DFT results

| Crystal | Space group | System | Theory | Remark | Result |
|---|---|---|---|---|---|
| MgNiSi | No. 62 | (010) slab, 9.9 Å film | r²SCAN+rVV10 | - | specific surface energy 1.71 J/m^2 |
| MgCd3HgO5 | No. 8 | - | r2SCAN meta-GGA | - | E_form -1.36 eV per atom |
| In3N2P | No. 156 | lead substituting for indium (Pb_In) (site 3 of 6), 1 in 18 | DFT-LDA | - | density of electronic states g(E) within roughly 0.4 eV on either side of the Fermi level 0.113 states/eV per atom |
| NbMoO4 | I-4m2 | - | r2SCAN meta-GGA | - | unit-cell parameter a 3.979 Å; c-axis lattice parameter 8.542 Å; density 6.210 g/cm^3; mean NN distance 1.989 Å; shortest interatomic distance 1.989 Å |
| Hf2S (dihafnium sulfide) | No. 164 | - | PET-OMat-S (machine-learned potential) | - | E_form -1.00 eV per atom |
| Na4InBr5 | I4/m | (100) surface, 14.4 Å film | r²SCAN+rVV10 | - | CBM depth below vacuum 1.83 eV |
| RaSb2O6 | No. 162 | - | HSE06 hybrid DFT | - | calculated direct band gap 4.777 eV |
| Tl2PdClBr3 | No. 38 | (010) slab, 10.1 Å film | r2SCAN meta-GGA | - | CBM depth below vacuum 4.11 eV |
| CdZnS2 | No. 26 | - | GW (G0W0 from PBEsol) | - | calculated direct band gap 2.449 eV |
| WIr2Al8 | No. 71 | (001) slab, 11.0 Å film | MACE-MPA-0 (machine-learned potential) | - | specific surface energy 1.65 J/m^2 |
| L10 VRh | - | molybdenum substituting for vanadium (Mo_V), 1 in 16 | r2SCAN meta-GGA | - | unit-cell parameter a 2.716 Å; c-axis lattice parameter 3.653 Å; mean distance between the dopant and its 12 nearest neighbours 2.677 Å; atomic volume change ΔΩ/Ω0 0.587 % |
| Ir6Cu6Al11Ga | No. 1 | close pair | HISS | doubtful: it includes the strain energy of another functional's geometry | E(pair) − E(isolated defects) -0.176 eV |